Compound & System & Method & Remark & Result \\
\hline
dissociation of adsorbed SiH$_{3}$OH into SiH$_{2}$OH* and H* on Si-terminated t-WSi$_{2}$(112) (tetragonal) & - & RPBE//rev-vdW-DF2 & - & energy barrier for the surface reaction from the adsorbed initial state 0.39 eV; transition-state energy referenced to the vapor-phase reactant 0.39 eV \\
Cl-for-O substitution in amorphous Ga-Zn oxide with 1 Ga to every 1 Zn & 3-fold O site, pre-defect distances 1.84/1.89 Å to Ga and 1.91 Å to Zn & DFT (r2SCAN) & a learned potential made the glass; not checked against measurements; one site in one model & O vacancy filling energy relative to ½Cl$_{2}$ (q = 0 empty, q = +1 filled, E$_{F}$ at the CBM, negative if exothermic) -1.71 eV; O vacancy filling energy relative to ½Cl$_{2}$ (q = +2 empty, q = +1 filled, E$_{F}$ at the CBM, negative if exothermic) -2.57 eV \\